First-principles data

With DFT-HSE06, we obtain for Ra2ScCmO6 (space group Fm-3m, No. 225) a computed VBM–CBM gap of 0.13 eV.
Calculations on WIr2Zn2 (space group Cmmm) with DFT-r2SCAN yield an electric field gradient V_zz at Ir of 12.9 ×10²¹ V/m², an Ir-site field-gradient asymmetry parameter of 0.30, a magnitude of e²qQ/h at the Ir site of 255 MHz and a highest Ir NQR frequency of 129 MHz.
With DFT-r2SCAN, we obtain for KOs2O6 (space group Fd-3m, No. 227) an electric field gradient V_zz at Os of -7.34 ×10²¹ V/m² and an Os-site field-gradient asymmetry parameter of 0.28.
With r2SCAN+rVV10, we obtain for the W2C(010)/AlF3(01-12) interface (remark: this method failed a lab check: work of separation) a work of interfacial separation of 1.07 J/m².
With DFT-r2SCAN, we obtain for K3CeF8 (space group Pm-3m, No. 221) a width of the transparency window above the plasmon of 0.00 eV.
Calculations on Nb replacing Te (NbTe) in tellurite (tellurium(IV) oxide) (in the growth that favours it most) with r2SCAN+rVV10 with HSE06 band edges (remark: further charges may be stable) yield a formation energy with the Fermi level at midgap of 1.27 eV.
Calculations on CrV5(PO4)6 (space group P1, No. 1) with r2SCAN+U shifted to the HSE06 gap yield a direct absorption coefficient at 589 nm of 13 per μm.
With r2SCAN+SOC, we obtain for holes in KLaFe(CN)6 (space group P-31c) (remark: The holes are so heavy that they may hop rather than move in bands, which the calculation assumes) a (S²σ/τ)_max at room temperature of 5.4 ×10¹⁰ W/(m K² s), a (S²σ/τ)_max at T = 600 K of 4.8 ×10¹⁰ W/(m K² s) and a (S²σ/τ)_max at T = 900 K of 4.2 ×10¹⁰ W/(m K² s).
Calculations on HfPtGa (space group P-62c, No. 190) with DFT-r2SCAN yield a Hf-site field-gradient asymmetry parameter of 0.99.
Calculations on interstitial Zn (Zn_i) in β-dizinc pyrophosphate (space group C2/m, No. 12) (in the growth that favours it most) with r2SCAN with HSE06 band edges (remark: further charges may be stable) yield a formation energy in the +1 charge state with the Fermi level at the valence band maximum of 0.08 eV.
Calculations on hole-type charge carriers in Nb9VO25 (space group I-4, No. 82) with HSE06+SOC (remark: The holes are so heavy that they may hop rather than move in bands, which the calculation assumes) yield a (S²σ/τ)_max at room temperature of 5.4 ×10¹⁰ W/(m K² s) and a (S²σ/τ)_max at T = 600 K of 8.8 ×10¹⁰ W/(m K² s).
With r2SCAN+SOC, we obtain for chromic arsenate (CrAsO4) (space group Cmmm, No. 65) a magnetic anisotropy energy density of 0.0046 MJ/m³ and a MCA energy of 0.0016 meV per magnetic atom.